Computed values

| formula | case | functional | remark | ¹⁷O C_Q [MHz] |
|---|---|---|---|---|
| amorphous InGaZnO4 | O atom (bonded to 2 In and 1 Ga; 2.45 Å from the defect) at interstitial H (charge -1; as a hydroxyl; nearest metals Ga at 2.4 Å, In at 2.5 Å, In at 2.7 Å, In at 2.9 Å and In at 3.1 Å) | LAK on r2SCAN geometries | such values missed their lab check; a learned potential made the glass; metals trap two of the electrons, and in HSE06 such forms are almost never as stable as charge +1; includes a lasting rearrangement of the glass | 5.32 |